{"compound": "orthorhombic In4Y3La4", "space_group": "Immm", "method": "r²SCAN", "plasma frequency [eV]": 2.68, "Fermi-surface rms average of vF [×10⁵ m/s]": 3.21, "product of resistivity and mean free path [×10⁻¹⁶ Ω m²]": 25.6, "ωp,min [eV]": 1.36, "maximum plasma energy ħω_p [eV]": 4.00, "resistivity × MFP along the best axis [×10⁻¹⁶ Ω m²]": 12.9}
{"compound": "tetragonal Zn6AgCu", "space_group": "P4/mmm", "method": "r²SCAN", "plasma frequency [eV]": 8.28, "Fermi-surface rms average of vF [×10⁵ m/s]": 14.2, "product of resistivity and mean free path [×10⁻¹⁶ Ω m²]": 10.6, "ωp,min [eV]": 8.14, "maximum plasma energy ħω_p [eV]": 8.55, "resistivity × MFP along the best axis [×10⁻¹⁶ Ω m²]": 10.1}
{"compound": "orthorhombic In4CuRhEu2", "space_group": "Amm2", "method": "r²SCAN", "plasma frequency [eV]": 3.43, "Fermi-surface rms average of vF [×10⁵ m/s]": 4.02, "product of resistivity and mean free path [×10⁻¹⁶ Ω m²]": 18.8, "ωp,min [eV]": 3.21, "maximum plasma energy ħω_p [eV]": 3.77, "resistivity × MFP along the best axis [×10⁻¹⁶ Ω m²]": 15.2}
{"compound": "tetragonal In5Mg", "space_group": "P4/mmm", "method": "r²SCAN", "plasma frequency [eV]": 8.28, "Fermi-surface rms average of vF [×10⁵ m/s]": 12.9, "product of resistivity and mean free path [×10⁻¹⁶ Ω m²]": 9.80, "ωp,min [eV]": 7.78, "maximum plasma energy ħω_p [eV]": 8.52, "resistivity × MFP along the best axis [×10⁻¹⁶ Ω m²]": 9.31}
{"compound": "hexagonal Ga3Rh2Sc3Ge", "space_group": "P-62m", "method": "r²SCAN", "plasma frequency [eV]": 3.55, "Fermi-surface rms average of vF [×10⁵ m/s]": 3.97, "product of resistivity and mean free path [×10⁻¹⁶ Ω m²]": 16.6, "ωp,min [eV]": 3.39, "maximum plasma energy ħω_p [eV]": 3.84, "resistivity × MFP along the best axis [×10⁻¹⁶ Ω m²]": 16.3}
{"compound": "Ca2Cu3AgGa4", "space_group": "P-4m2", "method": "r²SCAN", "plasma frequency [eV]": 6.40, "Fermi-surface rms average of vF [×10⁵ m/s]": 8.06, "product of resistivity and mean free path [×10⁻¹⁶ Ω m²]": 9.97, "ωp,min [eV]": 5.66, "maximum plasma energy ħω_p [eV]": 6.74, "resistivity × MFP along the best axis [×10⁻¹⁶ Ω m²]": 8.75}
{"compound": "rhombohedral Sn2Ni3Hf2", "space_group": "R3m", "method": "r²SCAN", "plasma frequency [eV]": 2.46, "Fermi-surface rms average of vF [×10⁵ m/s]": 3.13, "product of resistivity and mean free path [×10⁻¹⁶ Ω m²]": 26.0, "ωp,min [eV]": 2.45, "maximum plasma energy ħω_p [eV]": 2.49, "resistivity × MFP along the best axis [×10⁻¹⁶ Ω m²]": 25.0}
{"compound": "Ba12Pt5Ag", "space_group": "C2/m", "method": "r2SCAN+rVV10", "plasma frequency [eV]": 2.16, "Fermi-surface rms average of vF [×10⁵ m/s]": 3.95, "product of resistivity and mean free path [×10⁻¹⁶ Ω m²]": 42.7, "ωp,min [eV]": 1.96, "maximum plasma energy ħω_p [eV]": 2.51, "resistivity × MFP along the best axis [×10⁻¹⁶ Ω m²]": 32.8}
{"compound": "tetragonal AuPdSb", "space_group": "I4mm", "method": "r²SCAN", "plasma frequency [eV]": 6.73, "Fermi-surface rms average of vF [×10⁵ m/s]": 9.55, "product of resistivity and mean free path [×10⁻¹⁶ Ω m²]": 10.8, "ωp,min [eV]": 6.01, "maximum plasma energy ħω_p [eV]": 7.07, "resistivity × MFP along the best axis [×10⁻¹⁶ Ω m²]": 10.1}
{"compound": "monoclinic Pt5Ba12As", "space_group": "C2/m", "method": "r2SCAN+rVV10", "plasma frequency [eV]": 1.50, "Fermi-surface rms average of vF [×10⁵ m/s]": 2.42, "product of resistivity and mean free path [×10⁻¹⁶ Ω m²]": 59.0, "ωp,min [eV]": 1.28, "maximum plasma energy ħω_p [eV]": 1.60, "resistivity × MFP along the best axis [×10⁻¹⁶ Ω m²]": 54.6}
{"compound": "NbMn4Ir", "space_group": "F-43m", "method": "r²SCAN", "plasma frequency [eV]": 2.00, "Fermi-surface rms average of vF [×10⁵ m/s]": 2.02, "product of resistivity and mean free path [×10⁻¹⁶ Ω m²]": 26.6}
{"compound": "hexagonal In3IrSr3Ge2", "space_group": "P-62m", "method": "r²SCAN", "plasma frequency [eV]": 3.10, "Fermi-surface rms average of vF [×10⁵ m/s]": 3.51, "product of resistivity and mean free path [×10⁻¹⁶ Ω m²]": 22.0, "ωp,min [eV]": 2.31, "maximum plasma energy ħω_p [eV]": 3.42, "resistivity × MFP along the best axis [×10⁻¹⁶ Ω m²]": 18.2}
{"compound": "monoclinic Sn3Ni7", "space_group": "C2/m", "method": "r²SCAN", "plasma frequency [eV]": 3.72, "Fermi-surface rms average of vF [×10⁵ m/s]": 3.71, "product of resistivity and mean free path [×10⁻¹⁶ Ω m²]": 14.5, "ωp,min [eV]": 2.98, "maximum plasma energy ħω_p [eV]": 4.32, "resistivity × MFP along the best axis [×10⁻¹⁶ Ω m²]": 12.1}
{"compound": "Ba2Pd3AuGe4", "space_group": "P-4m2", "method": "r²SCAN", "plasma frequency [eV]": 4.29, "Fermi-surface rms average of vF [×10⁵ m/s]": 5.49, "product of resistivity and mean free path [×10⁻¹⁶ Ω m²]": 15.5, "ωp,min [eV]": 2.50, "maximum plasma energy ħω_p [eV]": 4.94, "resistivity × MFP along the best axis [×10⁻¹⁶ Ω m²]": 11.6}
{"compound": "rhombohedral Nb2TaC2", "space_group": "R-3m", "method": "r²SCAN", "plasma frequency [eV]": 5.05, "Fermi-surface rms average of vF [×10⁵ m/s]": 6.42, "product of resistivity and mean free path [×10⁻¹⁶ Ω m²]": 12.8, "ωp,min [eV]": 4.52, "maximum plasma energy ħω_p [eV]": 5.98, "resistivity × MFP along the best axis [×10⁻¹⁶ Ω m²]": 9.54}
{"compound": "orthorhombic HfSc4N5", "space_group": "Immm", "method": "r²SCAN", "plasma frequency [eV]": 4.42, "Fermi-surface rms average of vF [×10⁵ m/s]": 7.93, "product of resistivity and mean free path [×10⁻¹⁶ Ω m²]": 20.7, "ωp,min [eV]": 4.02, "maximum plasma energy ħω_p [eV]": 4.72, "resistivity × MFP along the best axis [×10⁻¹⁶ Ω m²]": 18.0}
{"compound": "In3SbTe2", "space_group": "I4/mmm", "method": "r2SCAN+rVV10", "plasma frequency [eV]": 5.99, "Fermi-surface rms average of vF [×10⁵ m/s]": 11.9, "product of resistivity and mean free path [×10⁻¹⁶ Ω m²]": 16.7, "ωp,min [eV]": 5.06, "maximum plasma energy ħω_p [eV]": 6.41, "resistivity × MFP along the best axis [×10⁻¹⁶ Ω m²]": 14.6}
{"compound": "monoclinic PdAsSe3", "space_group": "P21/m", "method": "r2SCAN+rVV10", "plasma frequency [eV]": 3.07, "Fermi-surface rms average of vF [×10⁵ m/s]": 3.22, "product of resistivity and mean free path [×10⁻¹⁶ Ω m²]": 18.0, "ωp,min [eV]": 2.54, "maximum plasma energy ħω_p [eV]": 3.39, "resistivity × MFP along the best axis [×10⁻¹⁶ Ω m²]": 14.7}
{"compound": "tetragonal In3ZrY12", "space_group": "P4/mmm", "method": "r²SCAN", "plasma frequency [eV]": 1.78, "Fermi-surface rms average of vF [×10⁵ m/s]": 2.10, "product of resistivity and mean free path [×10⁻¹⁶ Ω m²]": 37.0, "ωp,min [eV]": 1.77, "maximum plasma energy ħω_p [eV]": 1.79, "resistivity × MFP along the best axis [×10⁻¹⁶ Ω m²]": 35.6}
{"compound": "Ti4CoIr3", "space_group": "I4/mmm", "method": "r²SCAN", "plasma frequency [eV]": 3.77, "Fermi-surface rms average of vF [×10⁵ m/s]": 3.33, "product of resistivity and mean free path [×10⁻¹⁶ Ω m²]": 12.4, "ωp,min [eV]": 3.01, "maximum plasma energy ħω_p [eV]": 4.10, "resistivity × MFP along the best axis [×10⁻¹⁶ Ω m²]": 10.5}
{"compound": "orthorhombic BiPd2Ca2", "space_group": "Immm", "method": "r²SCAN", "plasma frequency [eV]": 3.76, "Fermi-surface rms average of vF [×10⁵ m/s]": 5.61, "product of resistivity and mean free path [×10⁻¹⁶ Ω m²]": 24.0, "ωp,min [eV]": 0.63, "maximum plasma energy ħω_p [eV]": 5.69, "resistivity × MFP along the best axis [×10⁻¹⁶ Ω m²]": 12.3}
{"compound": "tetragonal BiZn2Au2", "space_group": "I4/mmm", "method": "r²SCAN", "plasma frequency [eV]": 6.84, "Fermi-surface rms average of vF [×10⁵ m/s]": 9.97, "product of resistivity and mean free path [×10⁻¹⁶ Ω m²]": 10.8, "ωp,min [eV]": 5.46, "maximum plasma energy ħω_p [eV]": 7.43, "resistivity × MFP along the best axis [×10⁻¹⁶ Ω m²]": 9.38}
{"compound": "tetragonal Co9WTa2", "space_group": "P4/mmm", "method": "r²SCAN", "plasma frequency [eV]": 3.41, "Fermi-surface rms average of vF [×10⁵ m/s]": 3.26, "product of resistivity and mean free path [×10⁻¹⁶ Ω m²]": 16.8, "ωp,min [eV]": 3.09, "maximum plasma energy ħω_p [eV]": 3.56, "resistivity × MFP along the best axis [×10⁻¹⁶ Ω m²]": 14.7}
{"compound": "monoclinic AlGa3La3", "space_group": "C2/m", "method": "r²SCAN", "plasma frequency [eV]": 1.80, "Fermi-surface rms average of vF [×10⁵ m/s]": 2.42, "product of resistivity and mean free path [×10⁻¹⁶ Ω m²]": 41.3, "ωp,min [eV]": 1.51, "maximum plasma energy ħω_p [eV]": 1.98, "resistivity × MFP along the best axis [×10⁻¹⁶ Ω m²]": 33.9}